According to HSE06+D3(BJ), neutral platinum on the sulfur site in PtSTe [C2/m] (36-atom supercell, referenced to the pure elements) (remark: doubtful: it includes the strain energy of another functional's geometry) has a defect formation enthalpy ΔH_f of 0.85 eV.
According to PBEsol, a neutral Nb vacancy (site 5 of 5) in TaNb14Sb [P4/mmm] (32-atom cell, from the pure elements) has a defect formation enthalpy ΔH_f of 2.68 eV.
According to HSE06, neutral lithium in an interstitial position in Rb2H2SeO2Cl4 [Cmc21] (44-atom supercell, referenced to the pure elements) (remark: doubtful: it includes the strain energy of another functional's geometry) has a defect formation enthalpy ΔH_f of -1.73 eV.
According to HSE06, neutral tungsten on the molybdenum site in MoWNb2 [P4/mmm] (32-atom supercell, referenced to the pure elements) (remark: doubtful: it includes the strain energy of another functional's geometry) has a defect formation enthalpy ΔH_f of 0.21 eV.
At the r²SCAN+D3(BJ)-ATM level, neutral calcium on the indium site in InOsCa2O6 [P21/c] (40-atom supercell, referenced to the pure elements) (remark: not the ground state) shows a defect formation enthalpy ΔH_f of -2.47 eV.
At the MACE-MPA-0 (machine-learned potential) level, neutral yttrium on the aluminum site (site 2 of 2) in Al4ScY5 [P4/mmm] (40-atom supercell, referenced to the pure elements) shows a defect formation enthalpy ΔH_f of 1.51 eV.
According to HSE06, a neutral silicon-site vacancy (site 1 of 2) in Sn3Si2 [Imma] (30-atom supercell, Sn-rich conditions) (remark: doubtful: it includes the strain energy of another functional's geometry) has a defect formation enthalpy ΔH_f of 1.32 eV.
According to PET-OMAD-S (machine-learned potential), neutral magnesium on the cadmium site in CdMgS2 [Pmc21] (32-atom supercell, referenced to the pure elements) has a defect formation enthalpy ΔH_f of -1.58 eV.
According to PET-MAD-S 1.6 (machine-learned potential), a neutral molybdenum-site vacancy (next to 2 Mo and 6 V) in Mo3V2 [R-3m] (35-atom supercell, Mo-rich conditions) has a defect formation enthalpy ΔH_f of 3.56 eV.
According to PET-OMat-S (machine-learned potential), a neutral strontium-site vacancy (6-fold site) in HfSr4O6 [R-3c] (44-atom supercell, referenced to the pure elements) has a defect formation enthalpy ΔH_f of 5.73 eV.
At the optB88-vdW level, a neutral lead-site vacancy (site 4 of 4) in Pb6Se5Te [Pmmm] (24-atom supercell, referenced to the pure elements) (remark: doubtful: it includes the strain energy of another functional's geometry) shows a defect formation enthalpy ΔH_f of 2.42 eV.
According to PET-OMat-S+D3(BJ) (machine-learned potential), a neutral Al interstitial in Zn3Al2Sn3N8 [P-4] (32-atom cell, from the pure elements) has a defect formation enthalpy ΔH_f of 2.66 eV.
According to r²SCAN+SOC, neutral interstitial calcium in ZnCu3Ca2Ge4 [P-4m2] (30-atom supercell, referenced to the pure elements) (remark: doubtful: it includes the strain energy of another functional's geometry) has a defect formation enthalpy ΔH_f of 2.82 eV.
At the PBEsol level, a neutral titanium-site vacancy (next to 7 Co, 1 Ta and 6 Ti) in Co5TaTi6 [Immm] (24-atom supercell, referenced to the pure elements) shows a defect formation enthalpy ΔH_f of 2.87 eV.
At the r2SCAN level, a neutral B vacancy in Ba2CaPt7B2 [C2/m] (36-atom cell, from the pure elements) shows a defect formation enthalpy ΔH_f of 1.26 eV.
According to LDA, neutral hydrogen in an interstitial position in CdPb2Se2Te [P-3m1] (24-atom supercell, referenced to the pure elements) (remark: doubtful: it includes the strain energy of another functional's geometry) has a defect formation enthalpy ΔH_f of 0.82 eV.